First-principles data

Formula  Symmetry  Method  Remark  Result
Bi3AsTe6  R3m, No. 160  r2SCAN+SOC  The undoped crystal's own electrons and holes change the coefficient by 10 μV/K or more up to 10¹⁹ per cm³ at 300 K, up to 10²⁰ at 600 K and up to 10²⁰ at 900 K, and the second set's often at heavier doping and lower temperature too. Those values, of which some even have their sign reversed, hang on the gap, and on giving electrons and holes the same relaxation time. r2SCAN usually makes a gap too narrow. HSE06 gives these bands a gap of 0.07 eV  undoped Seebeck coefficient (600 K) 7 μV/K; undoped Seebeck coefficient (900 K) -11 μV/K
ZnSeF  C2, No. 5  r2SCAN  -  rms displacement at 298 K (F, a) 0.179 Å; rms displacement at 298 K (F, b) 0.150 Å; rms displacement at 298 K (F, c) 0.160 Å